Simulation summary

## Gd2VO4(PO4) (#119)
r2SCAN results
energy of formation: -3.24 eV/atom